Calculated properties

Q: What does r²SCAN+rVV10 give for the reaction Si3H8(g) + H* → Si2H5* + SiH4(g) (exchange with a surface group; the molecule's Si atom gives one of its own H atoms to the leaving group, and takes the surface's) at a surface Ge atom next to Si on Si(001)-(2×1)-H surface (2.36 nm² cell)?
A: The new Si-Ge bond length in the product is 2.39 Å and the new Si-H bond length in the product is 1.49 Å.

Task: estimate the r²SCAN+rVV10 result for the reaction SiH3Cl(g) → SiH3* + Cl* (dissociative adsorption; the two halves go to facing atoms of two dimer rows) at whichever two nearby dimer atoms give the lowest path (bare Ge and bare Ge) on clean Ge(001)-2×1 (2.56 nm² cell).
Answer: new Si-Ge bond length in the product 2.39 Å and new Cl-Ge bond length in the product 2.22 Å

Q: What does r²SCAN+rVV10 give for the reaction Si2H6(g) → SiH3* + SiH3* (dissociative adsorption) at the two atoms of one dimer (bare Ge and bare Ge) on (001)-(2×1) surface of Si0.75Ge0.25 strained to silicon (−1.0%), hydrogen-terminated away from the reaction site (2.36 nm² cell) (remark: one random arrangement of the alloy)?
A: The interatomic distance of the shorter of the two new Si-Ge bonds after the reaction is 2.37 Å and the length of the longer of the two newly formed Si–Ge bonds in the product is 2.37 Å.